Calculated properties

TM gives a neutral Pt vacancy (next to 11 Pt and 1 Te) in Pt8Te (I4/mmm) (27-atom cell) a near-Fermi-level density of states (DOS, window half-width ≈ 0.4 eV) of 0.935 states/eV per atom. vdW-DF3-opt1 gives TaSi₂ (tantalum disilicide) (P3₁12) a near-Fermi-level density of states (DOS, window half-width ≈ 0.4 eV) of 0.301 states/eV per atom.